Computed values

Compound & Symmetry & Theory & Remark & net magnetization [μB/atom] \\
\hline
PaAl2 & P63/mmc & DFT (r2SCAN) & the magnetic order is undecided & 0.3 \\